First-principles data

1. monoclinic In2GaAs2Sb [C2/m]: HSE06 calculated band gap E_g 0.00 eV
2. Zr6MoAg [C2/m], (100) surface, 4.7 Å film: r2SCAN mean nearest-neighbour distance 2.803 Å, film thickness measured between the outermost atomic centers 3.072 Å, smallest interatomic separation 2.648 Å
3. CdHgSe2 [Cm]: HSE06 smallest interatomic separation 2.660 Å
4. monoclinic RbVP2S7 [C2], neutral vanadium self-interstitial, 33-atom cell, from the pure elements: MACE-MPA-0 (machine-learned potential) (remark: doubtful: a label or description may not fit the structure that was computed) defect formation enthalpy ΔH_f -0.29 eV
5. rhombohedral Y8CP3S4 [R-3m], substitutional La impurity at the Y site (next to 1 C, 2 P and 3 S), 1 in 16: PBEsol N(E) within ~0.4 eV of E_F 0.269 states/eV per atom
6. Li2InSbSe4 [I-4m2], (100) surface, 11.1 Å film: HSE06 (remark: doubtful: this k-mesh is coarse for a metal) IP 4.90 eV
7. CrRu2 [Pnma]: rev-vdW-DF2 N(E) within ~0.4 eV of E_F 0.904 states/eV per atom
8. monoclinic ZnGa4Al5 [P2/m], (110) slab, 4.1 Å film: PET-OMat-S (machine-learned potential) surface energy σ 0.60 J/m^2
9. monoclinic CoCuAl [P2_1/m]: r²SCAN+rVV10 (remark: doubtful: it includes the strain energy of another functional's geometry) ΔE_f -0.16 eV per atom
10. BaZnAl3 [I-4m2], (100) surface, 13.4 Å film: MACE-MPA-0 (machine-learned potential) surface energy σ 0.72 J/m^2
11. K2NaGaH6 [Fm-3m]: SG4 hole eff. mass (directional harmonic avg.) 0.723 m_0, Voigt–Reuss–Hill shear modulus 21.95 GPa, VRH-averaged elastic modulus E 52.22 GPa, elastic stiffness coefficient c11 54.61 GPa, elastic stiffness coefficient c12 14.74 GPa, elastic stiffness coefficient c44 23.41 GPa
12. Hf5Si4 [P63/mcm]: r²SCAN+SOC N(E) within ~0.4 eV of E_F 0.419 states/eV per atom